Computed values

When Pd3Cu2In in P-6m2 is calculated with DFT-r2SCAN, the volume is 15.1 Å³ per atom.